Computed values

| Crystal | Symmetry | Method | Remark | n$_{i}$(300 K) [cm⁻³] | n$_{i}$(600 K) [cm⁻³] | n$_{i}$(900 K) [cm⁻³] |
|---|---|---|---|---|---|---|
| La$_{4}$Ge$_{3}$ | I$\bar{4}$3d, no. 220 | r2SCAN + spin-orbit coupling | The undoped crystal's own electrons and holes change the coefficient by 10 μV/K or more up to 10¹⁹ per cm³ at 300 K, up to 10²⁰ at 600 K and up to 10²⁰ at 900 K, and the second set's often at heavier doping and lower temperature too. Those values, of which some even have their sign reversed, hang on the overlap, and on giving electrons and holes the same relaxation time. r2SCAN can close a real gap. HSE06 gives these bands no gap | 1.2e+19 | 4e+19 | 1.2e+20 |
| stannite Ag2CdGeSe4 | I-42m | r2SCAN + spin-orbit coupling | The undoped crystal's own electrons and holes change the coefficient by 10 μV/K or more up to 10¹⁹ per cm³ at 600 K and up to 10²⁰ at 900 K, and the second set's often at heavier doping and lower temperature too. Those values, of which some even have their sign reversed, hang on the gap, and on giving electrons and holes the same relaxation time. r2SCAN usually makes a gap too narrow. HSE06 gives these bands a gap of 0.81 eV | 1.6e+16 | 8.2e+17 | 4.4e+18 |